Simulation summary

La6Sn3N2 (I4/mmm); SevenNet-0 (machine-learned potential); E_f: -1.04 eV atom⁻¹